First-principles data

At the HSE06 level, ZrCl3 (C2/m) shows a theoretical band gap of 1.27 eV.

According to HSE06, RhPdSb (P4/nmm) has a theoretical band gap of 0.00 eV.

According to r2SCAN, Sr2AuZnN (P21/m) has a theoretical band gap of 0.00 eV.

According to HSE06, CsNa2CrO4 (I-42m) has a theoretical band gap of 2.53 eV.